First-principles data

- a-GaZnO (Ga:Zn = 1:5), Zn atom (bonded to 3 O; to 4 O without the defect; 2.60 Å from the defect) at an O vacancy (charge +2; the missing O was bonded to 2 Ga and 1 Zn; nearest metals Ga at 2.1 Å, Zn at 2.6 Å, Zn at 3.0 Å, Ga at 3.3 Å and Zn at 3.4 Å): r2SCAN (remark: not checked against measurements; a learned potential made the glass; without the cell's charged background, about 0.2 eV higher per unit of positive charge; with the core hole its sign may differ) initial-state Zn 1s binding energy relative to the average for zinc in the defect-free film 0.99 eV, initial-state Zn 1s core-level shift (CLS) from the same atom's binding energy in the pristine structure 1.07 eV